Calculations on the (010) surface of HfZrIn2 (space group P21/m) (6.1 Å film) with DFT (LDA) yield a calculated band gap of 0.00 eV.